Calculated properties

When Br6 Ni1 Sr1 [R-3m] is calculated with DFT-LDA (remark: doubtful: it relaxed to a cell whose proportions differ from the given one's by over 8%), the bulk modulus B is 29 GPa.
We ran DFT (PBEsol) on Al3 As4 B3 Sb2 [P3m1] and found that its bulk modulus B is 80 GPa.
We ran PET-OMat-S+D3(BJ) (machine-learned potential) on In1 S3 Y1 [Cmc21] and found that its bulk modulus B is 37 GPa.
We ran DFT (PBEsol) on As1 Au1 S1 [Pnma] and found that its bulk modulus B is 69 GPa.